First-principles data

aqueous equilibrium [VOF3(OH)(H2O)]⁻ ⇌ [VO2F3]²⁻ + H2O + H⁺
functional: LC-ωPBE-D3(BJ)/SMD//B3LYP-D4 with no outer waters and a literature proton hydration energy
remark: the same calculation in ωB97M-V/SMD missed its lab check; the method's mean absolute error on like measurements is 4.1 log units
dissociation constant (pKa, 25 °C): 5.8